DFT results

With optB88-vdW//r²SCAN+rVV10, we obtain for the reaction HfCl4 → HfCl3* + Cl* at a full inhibitor layer of benzoic acid (bound by PhCOOH → C7H5O2* + ½ H2; 5.4 per nm²) on bare Cu(111) (1.48 nm² cell) (remark: not checked against measurements; an inhibitor lifts off the surface, over an unknown barrier; includes a rearrangement of the surface; the inhibitors move aside, over an unknown barrier; the top may be a constrained point on the way into the layer) a transition-state energy referenced to the reactants at infinite separation of 1.50 eV and a ΔE_TS = E_TS(with inhibitor) − E_TS(without inhibitor), best site on each surface of 2.20 eV.
Calculations on bis(acetylacetonato)dioxomolybdenum adsorbed on a full inhibitor layer of (dimethylamino)trimethylsilane (bound by SiMe3(NMe2) + H* → SiC3H9* + C2H7N; 2.7 per nm²) on amorphous Al2O3 with 7.2 OH per nm² (1.11 nm² cell) with ωB97M-V//r²SCAN+rVV10 (remark: not checked against measurements; one patch of a glass that a learned potential made; the slab has a lower form) yield a molecular adsorption energy (negative if bound) of -0.99 eV.
Calculations on the reaction [C9H15N2]* + Ru(tmm)(CO)3 → [C9H15N2]Ru(tmm)(CO)2* + CO (Ru(tmm)(CO)3 = tricarbonyl(trimethylenemethane)ruthenium) at a full inhibitor layer of 1,3-diisopropylimidazol-2-ylidene (bound by IiPr → C9H15N2* + ½ H2; 1.7 per nm²) on bare TiN(100) (1.78 nm² cell, gas at 10 Pa) with transition-state theory on optB88-vdW//r²SCAN+rVV10 (remark: not checked against measurements; from a constrained structure, not a true saddle; its electronic state is in doubt; the final products' energy is unknown; with estimated vibrations) yield a log10 of net reaction events per site per second at 150 °C, disregarding competing reactions of -45.7, a log10 of net reaction events per site per second at 250 °C, disregarding competing reactions of -37.4 and a log10 of net reaction events per site per second at 350 °C, disregarding competing reactions of -31.8.
Calculations on the reaction Hf(NMe2)4 → Hf(NMe2)3* + NMe2* (Hf(NMe2)4 = tetrakis(dimethylamido)hafnium) at a full inhibitor layer of (dimethylamino)dimethyl(octyl)silane (bound by SiMe2(nOct)(NMe2) → SiC12H28N* + ½ H2; 1.9 per nm²), less one molecule per cell, on clean Ru(0001) surface (cell footprint 1.57 nm², gas pressure set to 10 Pa) with transition-state theory on rev-vdW-DF2//r²SCAN+rVV10 (remark: not checked against measurements; the product can fall back, so it assumes a further step that takes 1 s; the reference layer relaxed to a lower form; with estimated vibrations) yield a log10 of net reaction events per site per second at 150 °C, disregarding competing reactions of -23.2, a log10 of net reaction events per site per second at 250 °C, disregarding competing reactions of -22.6 and a log10 of net reaction events per site per second at 350 °C, disregarding competing reactions of -22.2.
Calculations on the reaction O-[C4H12NSi]* + Hf(OiPr)4 → O-Hf(OiPr)3* + [C4H12NSi]OiPr (Hf(OiPr)4 = tetraisopropoxohafnium) at a full inhibitor layer of bis(dimethylamino)dimethylsilane (bound by SiMe2(NMe2)2 + H* → SiC4H12N* + C2H7N; 1.7 per nm²), less one molecule per cell, on amorphous HfO2 surface with an OH density of 6.7 nm⁻² (surface cell area 1.19 nm²) with ωB97M-V//r²SCAN+rVV10 (remark: not checked against measurements; one patch of a glass that a learned potential made) yield a transition-state energy referenced to the reactants at infinite separation of -0.42 eV, a reaction energy from the separated reactants to the adsorbed products of -1.39 eV and a ΔE, separated reactants → separated products of -0.20 eV.
Calculations on MoCl5 adsorbed on a full inhibitor layer of 1,2-ethanedithiol (bound by ethanedithiol → C2H5S2* + ½ H2; 3.4 per nm²), less one molecule per cell, on clean W(110) surface (surface cell area 1.48 nm²) with optB88-vdW//r²SCAN+rVV10 (remark: not checked against measurements; the inhibitors move aside, over an unknown barrier) yield a molecular adsorption energy (negative if bound) of -5.19 eV.
With ωB97M-V//r²SCAN+rVV10, we obtain for the reaction Ru(tmm)(CO)3 → Ru(tmm)(CO)2* + CO (Ru(tmm)(CO)3 = tricarbonyl(trimethylenemethane)ruthenium) on α-cristobalite SiO2(101) with 4.9 OCH3 per nm² (1.63 nm² cell) (remark: r2SCAN+rVV10 missed its lab check on barriers) an activation energy from the adsorbed state of 1.67 eV and a transition-state energy referenced to the reactants at infinite separation of 1.11 eV.
Calculations on MoF6 adsorbed on a full inhibitor layer of pyridine (bound by pyridine → C5H4N* + ½ H2; 4.6 per nm²), less one molecule per cell, on bare Mo(110) (1.54 nm² cell) with r²SCAN+rVV10 (remark: the inhibitors move aside, over an unknown barrier) yield a minimum interatomic distance between F of the adsorbed molecule and Mo of the substrate surface of 2.06 Å, a Δz of the precursor's Mo from the undisturbed layer's top heavy atom, positive above it of -1.4 Å and a total Bader charge of the adsorbed molecule of -2.11 e.
Calculations on the reaction [C6H6N]* + HfCl4 → Cl* + [C6H6N]HfCl3 at a full inhibitor layer of aniline (bound by aniline → C6H6N* + ½ H2; 3.0 per nm²) on clean Rh(111) surface (cell footprint 0.99 nm², gas pressure set to 10 Pa) with transition-state theory on rev-vdW-DF2//r²SCAN+rVV10 (remark: not checked against measurements; its electronic state is in doubt; r2SCAN+rVV10's magnetism here may be an artefact; the separated products may be too high; with estimated vibrations) yield an Arrhenius activation energy for desorption of the gaseous product at 250 °C of 1.38 eV and a common logarithm of k_des in s⁻¹ for the volatile product at 250 °C of 5.6.
Calculations on the reaction O-H* + Ru(cymene)(chd) → O-Ru(chd)(cymene·H)* (Ru(cymene)(chd) = (1,3-cyclohexadiene)(p-cymene)ruthenium) on hydroxylated monoclinic ZrO2 (-111) surface with a bridging OH density of 4.5 nm⁻² (surface cell area 1.33 nm²) with rev-vdW-DF2//r²SCAN+rVV10 (remark: not checked against measurements) yield a reaction energy from the separated reactants to the adsorbed products of 0.34 eV.